{"formula": "Eu2OI2", "sg": "Ibam", "xc": "PBE+U", "atomic volume [Å³ per atom]": 32.3}
{"formula": "TaSiC2", "sg": "P3m1", "case": "constrained to the TiSiC2 lattice", "xc": "DFT (PBE)", "near-Fermi-level density of states (DOS, window half-width ≈ 0.2 eV) [states/eV per atom]": 0.463, "Fermi-surface average of v_F [10⁵ m/s]": 3.627}
{"formula": "Cs2LiInCl6", "sg": "P4/mmm", "case": "(001) in-plane biaxial strain of +1.6%", "xc": "DFT (PBE)", "electron effective mass [m_0]": 0.65}
{"formula": "La4LuSc3O12", "sg": "P-1", "case": "uniaxial strain ε = +1% along [001]", "xc": "PET-MAD-S 1.6 (machine-learned potential)", "atomic volume [Å³ per atom]": 13.6}